DFT results

Q: What does TM give for Pt$_2$CuZn (I4/mmm)?
A: The formation energy from the elements is -0.4 eV atom⁻¹.

Q: What does PET-OMAD-S (machine-learned potential) give for HfGeW2Si2 (Amm2)?
A: The cell volume per atom is 15 Å³/atom.

Task: estimate the N12-SX result for Se$_2$S (P1) (-3.6% biaxial strain in the (001) plane, other dimensions held).
Answer: electron effective mass 0.43 mₑ

Task: estimate the HSEsol result for Cu$_5$Au$_5$Sn$_2$ (P2) (at 2.5 GPa).
Answer: near-Fermi-level density of states (DOS, window half-width ≈ 0.4 eV) 0.226 states/eV per atom

Task: estimate the HSE06 result for Sn$_2$InTe$_4$ (P2/m).
Answer: Θ$_D$ (elastic) 178.1 K

Q: What does optPBE-vdW give for SnPb3O6 (R3)?
A: The elastic tensor component C$_{13}$ is 37.92 GPa, the elastic tensor component C$_{33}$ is 30.59 GPa, the elastic tensor component C$_{44}$ is 24.86 GPa and the polycrystalline Poisson's ratio ν (Hill average) is 0.292.

Q: What does LDA give for FeCoNi$_2$B$_4$ (Pm) (-3% uniaxial strain along [100])?
A: The near-Fermi-level density of states (DOS, window half-width ≈ 0.2 eV) is 0.400 states/eV per atom.

Q: What does HSE06+D3 give for WMo$_2$Se$_4$Te$_2$ (P3m1) (+1.2% uniaxial strain along [11-20])?
A: The electron effective mass is 0.57 mₑ.

Q: What does LDA give for a sheet of InCl3?
A: The electron effective mass is 0.68 mₑ.

Q: What does SevenNet-l3i5 (machine-learned potential) give for Pb$_2$Se$_3$ (R-3m) (remark: doubtful: it includes the strain energy of another functional's geometry)?
A: The formation energy from the elements is -0.3 eV atom⁻¹.

Task: estimate the PBEsol+DMFT result for Zr$_3$VS$_2$Se$_6$ (P3m1).
Answer: largest local d moment surviving at long times in the paramagnet 1.260 Bohr magnetons, max. instantaneous d moment 2.056 Bohr magnetons and quasiparticle mass enhancement 2.175

Task: estimate the PBEsol result for VTi$_2$Si$_3$C$_6$ (P3m1).
Answer: 589 nm reflectivity 42.38 %, n at 589 nm 4.204, k at 589 nm 1.450, n at 193 nm 1.952 and k at 193 nm 1.680